When monoclinic HgCu₃S₄ in Pm, no. 6 (under an applied pressure of 4.5 GPa) is calculated with PBEsol, the density of states within about 0.2 eV of the Fermi level is 0.643 states/eV per atom.
When tetragonal Ni₅Zn₂Al₃ in P4/mmm, no. 123 (biaxial ε∥ = +1%, (100) plane) is calculated with LDA, the density of states within about 0.2 eV of the Fermi level is 0.479 states/eV per atom.